corundum (aluminum(III) oxide), vacancy–F complex (Vac_Al–F_O), lowest-energy structure taken separately for each charge; r2SCAN meta-GGA (remark: not checked against measurements); relaxation volume ΔV_rel of the -2 charge state, Fermi energy at the valence band edge: 4.3 Å^3; relaxation volume ΔV_rel of the -2 charge state, Fermi energy at the conduction band edge: -11.6 Å^3; ∂E^f/∂ε_biax, (001) plane, tensile ε > 0, q = -2, EF = VBM: -198 meV/%; strain derivative of the defect formation energy for uniaxial stress along [100] (tensile strain positive), charge state -2, EF at the VBM, minimum over defect orientations: -78 meV/%; max. dE_f/dε over orientations (uniaxial stress ∥ [100], tensile ε > 0, q = -2, EF = E_VBM): -60 meV/%
gaseous Al(O2CH)3, name: tris(formato)aluminium; binary-encounter-Bethe (BEB) theory on Hartree-Fock orbitals with an ωB97M-V threshold (remark: not checked against measurements); total electron impact ionisation cross-section at 100 eV: 14.6 Å²; total electron impact ionisation cross-section at 200 eV: 12.8 Å²; total electron impact ionisation cross-section at 500 eV: 8.06 Å²; total electron impact ionisation cross-section at 1000 eV: 5.03 Å²